First-principles data

PBEsol predicts that YBiNb2O8 [I-4] has an E_form of -2.75 eV atom⁻¹.
MACE-MPA-0 (machine-learned potential) predicts that Ca2Cu3AlGe4 [P-4m2] has an E_form of -0.40 eV atom⁻¹.
PET-OMat-S (machine-learned potential) gives Y5RhPd4 [P4/mmm] an E_form of -0.88 eV atom⁻¹.
HSE06 gives CrMoCN [P3m1] (remark: doubtful: it includes the strain energy of another functional's geometry) an E_form of 0.05 eV atom⁻¹.
r2SCAN predicts that TaNb2Al9 [C2/m] has an E_form of -0.45 eV atom⁻¹.
PBEsol predicts that Sc2GeN [P63/mmc] has an E_form of -1.44 eV atom⁻¹.
r2SCAN+rVV10 gives Ba4PdAu [C2/c] an E_form of -0.45 eV atom⁻¹.
SevenNet-l3i5 (machine-learned potential) predicts that Ge3Sn3Pb2 [C2] has an E_form of 0.12 eV atom⁻¹.